First-principles data

formula; space group; system; theory; remark; result
Rb2Na2Pb4SbAs3; Cm; -; r2SCAN; doubtful; electron effective mass m* 0.27 m₀
LaScAl2; P4/mmm; (110) surface, 5.0 Å film; HSE06; -; electronic density of states near the Fermi level (within about 0.2 eV) 0.600 states/eV per atom
RhCoZnGa; F-43m; Pb(Ga) center, substituted fraction x = 1/8; AM05; -; electronic density of states near the Fermi level (within about 0.4 eV) 0.597 states/eV per atom
TiS2; P6_3mc; 2D sheet, number of layers: 5; LDA; -; electronic density of states near the Fermi level (within about 0.2 eV) 0.206 states/eV per atom
CoCu; P4/nmm; (100) surface, 3.6 Å film; PBEsol; -; "average nearest-neighbor distance ⟨dNN⟩ 2.357 Å; extent of the slab's atomic coordinates along the surface normal 2.163 Å; shortest interatomic distance d_min 2.280 Å"
CaZrP2; R3m; (11-20) face, film thickness 9.4 Å; r2SCAN+SOC; -; ionisation energy 3.95 eV
Ca2Pt2In3Sn; Cm; Zr(Ca) center (next to 8 In, 3 Pt and 2 Sn), substituted fraction x = 1/8; HSE06; doubtful: it includes the strain energy of another functional's geometry; ΔE_sub 0.95 eV
Zn2WMoN4; P-6m2; (11-20) face, film thickness 7.2 Å; rev-vdW-DF2; doubtful; electron work function 4.33 eV
MgTi4O8; F-43m; (001) face, film thickness 8.4 Å; HSE06; -; electron work function 3.19 eV
Sc3Ru2Pt; -; (101)-cut slab, slab thickness ca. 12 Å, Miller indices {310} in the underlying cubic lattice, Co substitution at the outermost Ru positions; r2SCAN; doubtful; electron work function 3.24 eV
Fe2Ir4GaAl; P4/mmm; -; r2SCAN; -; "electronic density of states near the Fermi level (within about 0.4 eV) 0.606 states/eV per atom; spin polarization near EF -57.69 %; largest atomic spin magnetic moment 3.432 μ_B"
CdHgZn3Se5; Imm2; (100) surface, 6.2 Å film; HSE03; -; theoretical minimum direct band gap 1.947 eV
CaIn2Ir4Sn4; I-42m; -; PBEsol; without LO-TO splitting; ω_max(Γ) 241 cm⁻¹
W5GeSi9; I4mm; -; HSEsol; -; electronic density of states near the Fermi level (within about 0.4 eV) 0.070 states/eV per atom
MgHgBeS3; P3m1; (11-20) face, film thickness 7.7 Å; r2SCAN; -; ionisation energy 6.04 eV
In3Au2Sb2P3; Cm; -; r2SCAN; -; "average distance from Sb to its 6 nearest neighbors 2.954 Å; average distance from P to its 6 nearest neighbors 2.719 Å"
Hf3Ti3C2N4; P3m1; W(Hf) center (site 3 of 3), substituted fraction x = 1/12; r2SCAN+SOC; -; ΔE_sub 2.79 eV
InAl5As6; P1; neutral V(Al) center (site 3 of 3), 36-atom supercell, referenced to the pure elements; AM05; doubtful: it includes the strain energy of another functional's geometry; formation energy 3.84 eV
LaYO3; P-6m2; neutral V(La) center, periodic cell with 30 atoms; r2SCAN; -; "theoretical largest eigenvalue gap in the neighborhood of the Fermi level 2.791 eV; theoretical E_LUMO − E_HOMO 0.000 eV"
La4Ir3Ga; Pmm2; -; r2SCAN; -; electronic density of states near the Fermi level (within about 0.4 eV) 0.585 states/eV per atom
LaCu2GaSn; P4/nmm; (100) face, film thickness 6.6 Å; r2SCAN; doubtful: the cells may differ in a second way, such as a distortion that only some of them made, so their differences needn't come from the stated change; surface energy σ 1.28 J/m²
In2SnS; I-42d; -; PBEsol; -; "shear modulus (VRH average) 16.08 GPa; isotropic Young's modulus in the Voigt–Reuss–Hill (VRH) scheme 42.83 GPa; elastic constant C11 53.24 GPa; elastic constant C12 37.36 GPa; elastic constant C13 35.50 GPa; elastic constant C33 58.77 GPa"
Ti4Al3; Cmmm; Zn(Al) center, substituted fraction x = 1/12; PBEsol; -; electronic density of states near the Fermi level (within about 0.4 eV) 0.714 states/eV per atom
CdZn2STe2; I-4m2; neutral Cd(Zn) center, periodic cell with 30 atoms; HSE06; -; "theoretical largest eigenvalue gap in the neighborhood of the Fermi level 1.683 eV; theoretical E_LUMO − E_HOMO 1.683 eV"
geikielite (MgTiO3); R-3; Si substituting for Mg, 1 in 8; r2SCAN; -; ΔE_sub 3.38 eV
FePt3Ni2; P-1; -; HSE06; -; theoretical band gap 0.00 eV
WRh; P4/mmm; -; PET-OMAD-S (machine-learned potential); -; wavenumber of the lowest-lying optical phonon at the Brillouin zone centre (negative if imaginary) 136.4 cm⁻¹
MoWCrPdN; Pmmm; -; LDA; -; theoretical band gap 0.00 eV
HfZrCuSi4; Cmcm; (001) face, film thickness 5.5 Å; r2SCAN; -; theoretical band gap 0.00 eV
AgNiO2; C2/c; (001) face, film thickness 9.9 Å; PBEsol; -; surface energy σ 0.64 J/m²
BaAu2VSe4; I222; (001) face, film thickness 8.3 Å; r2SCAN; -; surface energy σ 0.26 J/m²
MnRuBi2P2; Pm; -; SCAN; -; magnetization M 0.58 μB/atom